First-principles data

formula & space group & theory & V/N [A^3/atom] \\
\hline
TiMoSi4 & F222, orthorhombic & GGA-PBE & 13.9 \\